According to DFT-r2SCAN, LiSc2Ir (P4/mmm) has a calculated band-gap energy of 0.00 eV. According to DFT-HSE06, Pb2GaNbO6 (Amm2) has a calculated band-gap energy of 3.24 eV. At the DFT-HSE06 level, ZrIrAs (Pnma) shows a calculated band-gap energy of 0.00 eV. According to DFT-HSE06, K3BaSbTe (Pmma) has a calculated band-gap energy of 1.06 eV.